formula & system & theory & remark & result \\
\hline
O_i near the a-HfO$_{2}$/a-InGaZnO$_{4}$ interface & layer: amorphous HfO$_{2}$, distance from interface 2: 5.5 Å, bonded atoms: 2 Hf + 1 O (charge +2), 3 Hf (charge -2) & HISS & one site in one model; shallow levels aren't counted; the defect moves or rebonds away from this site & stable charge state q at E$_{F}$ = E$_{V}$ (amorphous InGaZnO$_{4}$) 2 e; thermodynamically stable charge state for E$_{F}$ at the a-InGaZnO$_{4}$ CBM -2 e \\
substitutional B at the C site near the interface between SiO$_{2}$ and the polar faces of 4H-SiC & interface 1 (SiO$_{2}$ on the silicon face, (0001), of 4H-SiC), 3.8 Å into the 4H-SiC & HSE & one site in one model; this method missed its lab check & (+1/0) charge transition level above the VBM of 4H-SiC 0.00 eV; (0/-1) charge transition level above the VBM of 4H-SiC 0.63 eV \\